DFT results

With PBEsol on rescaled r2SCAN geometries, we obtain for the C_i defect in NbN (P-6m2, no. 187) (C_N plus the kicked-out N atom, p_CH4 = p_H2 = 1 bar, competing compounds not considered) (remark: not checked against measurements) a log₁₀ solubility of C (C/host atomic ratio) at 100 °C of -75.6, a log₁₀ solubility of C (C/host atomic ratio) at 400 °C of -39.5 and a log₁₀ solubility of C (C/host atomic ratio) at 800 °C of -22.5.